Formula; Symmetry; System; Functional; Remark; Result
Co4P4SeS3; R3; -; optB86b-vdW; -; computed bandgap 1.03 eV
Zn2AgB; R3m; -; HSE; -; computed bandgap 0.00 eV
PbAgCuSrSSe3; P1; -; r²SCAN; -; "mass per unit volume 5.922 g/cc; average nearest-neighbor distance 2.529 Å; unit-cell edge length a 6.440 Å; lattice constant b 6.456 Å; unit-cell parameter c 6.497 Å; average distance from the Pb site to its 4 nearest neighbors 2.650 Å"
ScKTe2; R3m; -; GGA-PBEsol; doubtful; total (electronic + ionic) dielectric constant 15.0
Al2Co6ZrY3; R3m; -; PET-OMat-S (machine-learned potential); -; bulk modulus B0 118 GPa
MoLi2NaF6; R-3; +3% axial strain in the [0001] direction; MACE-MPA-0 (machine-learned potential); -; lowest zone-center optical phonon frequency (negative if imaginary) 106.5 1/cm
Zn2AuMg; I-4m2; -; HSE; -; "average DOS within approximately ±0.2 eV of the Fermi level 0.194 states/eV per atom; ⟨vF⟩ 12.72 10⁵ m/s"
Al3InZn; Cm; -; HSEsol; -; average DOS within approximately ±0.4 eV of the Fermi level 0.344 states/eV per atom
Pd8Ga; I4/mmm; -; GGA-PBEsol; -; average volume per atom 14.4 A^3/atom
CdBa2F6; P-3m1; -; WC; -; average volume per atom 15.7 A^3/atom
MgPb2S3; P-3m1; -; r²SCAN; without LO-TO splitting; highest optical phonon frequency at Γ 285 1/cm
Zr3N2O3; Cmcm; -; r²SCAN; -; average volume per atom 14.3 A^3/atom